## Mo(PF₃)₄ on a tetragonal MoSi₂(110) surface terminated by both Mo and Si atoms
rev-vdW-DF2 results
q_Bader(ads): -0.64 e
adsorption-induced work function change at a coverage of one adsorbate per 1.61 nm²: 0.61 eV
highest harmonic vibrational frequency of the adsorbate: 850 cm^-1

## MoOCl₄ on clean monoclinic WO₃(001), adsorbed as the whole molecule, 0.92 per square nanometre
r²SCAN+rVV10 results
total Bader charge summed over the adsorbate atoms, net of nuclear charge: 0.05 e
vacuum level shift ΔE_vac due to adsorption: 0.01 eV

## MeOH adsorbed on TiN(111), with a full layer of NH in the places of the next N, adsorbed as the whole molecule, 1.08 per square nanometre
r²SCAN+rVV10 results
remark: an idealized termination
total Bader charge summed over the adsorbate atoms, net of nuclear charge: -0.03 e
work function change upon adsorption: 0.41 eV

## butane adsorbed on hydroxylated α-Al2O3(0001), with 15.3 bridging OH per nm², adsorbed as the whole molecule, 0.73 per square nanometre
r²SCAN+rVV10 results
total Bader charge summed over the adsorbate atoms, net of nuclear charge: 0.00 e
vacuum level shift ΔE_vac due to adsorption: 0.02 eV

## O₃ adsorption complex on clean Ni(111), adsorbed as the whole molecule, 1.20 per square nanometre
r²SCAN+rVV10 results
remark: a lower site may have been missed; at best metastable, as a reacted form is lower in r2SCAN+rVV10
total Bader charge summed over the adsorbate atoms, net of nuclear charge: -1.16 e
work function change upon adsorption: 0.46 eV
absolute Hirshfeld spin moment of the adsorbate: 0.21 μ_B

## Mo(CO)₅ on the Si-terminated (110) surface of Mo₃Si
rev-vdW-DF2 results
remark: a bond is so stretched that an adsorbate may be little more than its pieces
q_Bader(ads): -1.41 e
adsorption-induced work function change at a coverage of one adsorbate per 2.03 nm²: 0.48 eV
highest harmonic vibrational frequency of the adsorbate: 1999 cm^-1

## SiI₂N(C(CH₃)(NCH₃))(CH₃) on CoSi₂(110) with mixed Co–Si termination
rev-vdW-DF2 results
remark: some starts fell apart, so it may be short-lived
q_Bader(ads): -0.31 e
adsorption-induced work function change at a coverage of one adsorbate per 1.21 nm²: -0.82 eV
highest harmonic vibrational frequency of the adsorbate: 3068 cm^-1

## B₂H₆ adsorbed on the hydroxylated monoclinic ZrO₂ (-111) surface (4.5 bridging OH/nm²), adsorbed as the whole molecule, 0.75 per square nanometre
r²SCAN+rVV10 results
remark: at best metastable, as a reacted form is lower in r2SCAN+rVV10
total Bader charge summed over the adsorbate atoms, net of nuclear charge: 0.00 e
vacuum level shift ΔE_vac due to adsorption: -0.09 eV